Calculated properties

Task: estimate the r²SCAN result for RuCoBaAs2 (space group I-4m2).
Answer: average imaginary part of the interband relative permittivity (800–2500 nm) 18